DFT results

At the r²SCAN+rVV10 level, the reaction Si-H + NH3 → Si-NH2 + H2 of one molecule with one Si-H bond in amorphous hydrogenated silicon carbonitride (a-SiCN:H) containing 21 at.% hydrogen (Si46N32C26H28 model) (at one 1.49 Å bond picked for a low transition state, with the attacked Si bonded to 1 H and 3 C, and the leaving H to 1 Si, with the molecule beside it, before it reacts) (remark: the glass is a bond-switching model) shows a leaving-group distance d(Si–H_lg) at the attacked Si of 1.48 Å, an internuclear distance r between the attacked silicon and the nitrogen of the attacking molecule of 3.75 Å, a distance d(N–H) between the molecule's N and the H being transferred of 1.02 Å and a leaving-H to transferred-H distance of 2.34 Å.
At the HSE06 on r²SCAN geometries level, an In atom (neighbours O at 2.08, 2.12, 2.18 and 2.27 Å; nearest metal Zn at 2.93 Å; 2.02 Å from the defect) with the most spin in its sphere at an O vacancy (charge +1; the missing O was bonded to 1 In and 2 Zn; nearest metals Zn at 1.9 Å, In at 2.0 Å, Zn at 2.9 Å, Zn at 3.3 Å and Zn at 3.4 Å) in amorphous In-Zn mixed oxide with a molar In-to-Zn ratio of 1:2 (remark: a learned potential made the glass; it may ionize in a larger cell; this form is never the stable one in HSE06) shows a spin-up minus spin-down s-electron count in the atomic PAW sphere of 0.099 electrons, a p-projected spin density integrated over the atomic PAW sphere of 0.048 electrons and a d-orbital spin population in the atom's PAW sphere of 0.013 electrons.
At the r²SCAN-D4//ωB97X-D3(BJ) level, gaseous Al(acac) (name: (acetylacetonato)aluminium) (remark: not checked against measurements) shows an ionization energy without geometry relaxation of 7.03 eV, an ionization energy (adiabatic) of 6.51 eV, an E(neutral) − E(anion) with both at the neutral equilibrium geometry of 0.40 eV, an EA_adiab of 0.83 eV and an anion vertical detachment energy of 1.08 eV.
At the transition-state theory on r²SCAN+rVV10 level, one HCl molecule in low-density a-SiO2 (bottleneck of one cell, ring = 8 Si + 8 O, d(bottleneck center–nearest atom) = 2.79 Å in the unperturbed host, guest–host d_min = 1.77 Å for H···O) (remark: not checked against measurements; the glass is a bond-switching model; the top is approximate, as no saddle converged; uncertain by an order of magnitude or more; a real film may be far more permeable) shows a base-10 logarithm of the gas permeability of that cell in mol/(m·s·Pa) at 200 °C in the dilute limit of -14.7, a base-10 logarithm of the gas permeability of that cell in mol/(m·s·Pa) at 400 °C in the dilute limit of -14.8 and a base-10 logarithm of the gas permeability of that cell in mol/(m·s·Pa) at 900 °C in the dilute limit of -14.7.
At the LAK on r²SCAN geometries level, a Zn atom (bonded to 4 O; 3.43 Å from the defect) at an O vacancy holding two H (charge +2; as one H on metal and a hydroxyl; the missing O was bonded to 2 In and 1 Ga; nearest metals Ga at 1.7 Å, In at 2.1 Å, Zn at 3.2 Å, In at 3.3 Å and Zn at 3.4 Å) in In-Ga-Zn oxide (amorphous, 5:1:6 metal atomic ratio) (remark: such values missed their lab check; a learned potential made the glass) shows a zinc-67 quadrupolar coupling C_Q of -18.5 MHz.
According to binary-encounter-Bethe (BEB) theory on Hartree-Fock orbitals with an ωB97M-V threshold, gaseous SiHEt (name: ethylhydridosilicon) (remark: not checked against measurements) has a total ionisation cross section σ_ion for 70 eV electrons of 9.72 Å², a total ionisation cross section σ_ion for 100 eV electrons of 9.15 Å², a total ionisation cross section σ_ion for 200 eV electrons of 6.91 Å², a total ionisation cross section σ_ion for 500 eV electrons of 3.91 Å² and a total ionisation cross section σ_ion for 1000 eV electrons of 2.33 Å².
According to hybrid DFT (HSE06), the lithium–boron complex (Li_Ga–B_Ga) in hexagonal GaN (ground-state configuration in each charge state) (remark: not checked against measurements) has a ΔE^f (q = -1, EF = Ev, hydrostatic, ΔV/V0 = -1.5%) of -204 meV, a ΔE^f (q = -1, EF = Ev, hydrostatic, ΔV/V0 = +1.5%) of 185 meV, a formation energy at -2% (001) biaxial strain relative to the unstrained crystal, charge state -1, Fermi level at the valence band maximum of -491 meV, a formation energy at +2% (001) biaxial strain relative to the unstrained crystal, charge state -1, Fermi level at the valence band maximum of 206 meV, a change in defect formation energy at -1% strain under uniaxial stress along [100] for charge state -1, most favorable orientation, Fermi level at the VBM of -133 meV and a change in defect formation energy at +1% strain under uniaxial stress along [100] for charge state -1, most favorable orientation, Fermi level at the VBM of 1 meV.
At the transition-state theory with Eckart tunneling on ωB97M-V//ωB97X-D3(BJ) level, In(CH3)3 + HCl → In(CH3)2Cl + CH4 (gas-phase protonolysis) (remark: this method missed its lab check on rates) shows a log10 of the reaction efficiency k/k_coll at 100 °C in the high-pressure limit of -6.0, a log10 of the reaction efficiency k/k_coll at 200 °C in the high-pressure limit of -5.6, a log10 of the reaction efficiency k/k_coll at 300 °C in the high-pressure limit of -5.4 and a log10 of the reaction efficiency k/k_coll at 400 °C in the high-pressure limit of -5.2.
At the r²SCAN-D4//ωB97X-D3(BJ) level, the gas-phase ion-pair formation e⁻ + TaCl4(NEt2) → TaCl4⁻ + NEt2⁺ (rearranged) + e⁻ (remark: not checked against measurements; a ground state's spin is unsure) shows an Eth (thermochemical, 0 K) of 6.74 eV.
At the B3LYP-D4/C-PCM level, the fifth transition state in the aqueous cleavage of the Si-N bond of Si(NHSiH3)3-NH2 (a cluster model of silicon nitride) by water (helped by H3PO4) (3 further explicit waters, etchant at 1 mol/L, associative path; at this point: Si-O breaks) shows an interatomic distance r(Si-N) for the bond to the departing group of 1.979 Å and an abs(ν_imag) of 40 1/cm.
According to rev-vdW-DF2, SiH2CH3 adsorbed at the Si-terminated (011) face of MnP-structured RhSi, with axes b < a < c (remark: this method missed its lab check) has a formation energy w.r.t. CH4(g) + SiH4(g) + H2(g) of -1.03 eV.
According to r²SCAN-D4//ωB97X-D3(BJ), the gas-phase dissociative electron attachment e⁻ + n-Si4H10 → Si2H5⁻ + Si2H5 (parent molecule: tetrasilane) (remark: not checked against measurements) has an Eth (thermochemical, 0 K) of 1.21 eV.